compound; method; remark; valence band offset ΔEv (positive if lower in the top layer) [eV]
2D heterostructure BiOBr/PtTeS; r2SCAN+rVV10 with HSE06 band edges; this method failed a lab check: barrier for holes; 1.43
2D heterostructure BN/WTeS; r2SCAN+rVV10 with HSE06 band edges; this method failed a lab check: barrier for holes; 0.649
2D heterostructure GeS/CdI2; r2SCAN+rVV10 with HSE06 band edges; this method failed a lab check: barrier for holes; -1.20
2D heterostructure PtTeSe/Bi2Se3; r2SCAN+rVV10 with HSE06 band edges; this method failed a lab check: barrier for holes; -0.700
PtSeTe on GeH; r2SCAN+rVV10 with HSE06 band edges; this method failed a lab check: barrier for holes; -0.294
2D heterostructure MoTeS/ZrSSe; r2SCAN+rVV10 with HSE06 band edges; this method failed a lab check: barrier for holes; -0.0804
2D heterostructure WSe2/SnS2; r2SCAN+rVV10 with HSE06 band edges; this method failed a lab check: barrier for holes; -2.09
2D heterostructure MoxW1−xTe2 (x = 0.25)/MoSTe; r2SCAN+rVV10 with HSE06 band edges; this method failed a lab check: barrier for holes; 0.0527
2D heterostructure WS2/SnSb2Te4; r2SCAN+rVV10 with HSE06 band edges; this method failed a lab check: barrier for holes; 0.810
LaOBr on HfS3; r2SCAN+rVV10 with HSE06 band edges; this method failed a lab check: barrier for holes; 1.34
HfNBr on HfNI; r2SCAN+rVV10 with HSE06 band edges; this method failed a lab check: barrier for holes; 1.79
2D heterostructure PtSSe/PtTeS; r2SCAN+rVV10 with HSE06 band edges; this method failed a lab check: barrier for holes; -0.261